Simulation summary

formula	case	theory	remark	(+2/+1) charge transition level above the VBM of 4H-SiC [eV]
Si substituting for C close to the interface of SiO2 with the polar 4H-SiC surfaces	3.0 Å from interface 2 toward the 4H-SiC bulk, C face (000-1) of 4H-SiC in contact with SiO2, Si-coordinated site, CN = 4	HISS	one site in one model; includes a wider rearrangement of the stack; the same calculation in HSE06 missed its lab check	0.05